First-principles data

HSE06 on r2SCAN geometries run on a-InGaZnO4 cooled at a rate of 270 × 10¹² K/s, O atom (bonded to 3 In and 1 Zn; 3.25 Å from the defect) at an O vacancy (charge +2; the missing O was bonded to 1 In, 1 Ga and 1 Zn; nearest metals Ga at 1.7 Å, Zn at 2.4 Å, In at 2.9 Å, Zn at 3.1 Å and In at 3.6 Å) (remark: such values missed their lab check; a learned potential made the glass; the structure isn't a minimum in HSE06; the sign means little, as η is near 1) finished: ¹⁷O quadrupolar coupling constant C_Q = 3.95 MHz